DFT results

adsorbate-free NiAl(110), ordered monolayer of the alkyne C14H26 (R-C≡CH → RCC* + ½ H2, R = dodecyl), 4.33 molecules per nm², 1 per cell | rev-vdW-DF2 (remark: this kind of calculation missed its lab check) | monolayer thickness (from the uncoated surface's top atom to the molecules', not counting H) 13.8 Å
HfC in Fm-3m, Sb solute, rich limits set by the pure elements or spontaneous vacancies, ignoring other compounds | RPBE on r²SCAN geometries (remark: the same calculation in r2SCAN missed its lab check; this route is in doubt) | equilibrium activation energy of diffusion by Hf vacancies, from its most stable site (Hf-rich) 11.42 eV | equilibrium activation energy of diffusion by Hf vacancies, from its most stable site (C-rich) 9.39 eV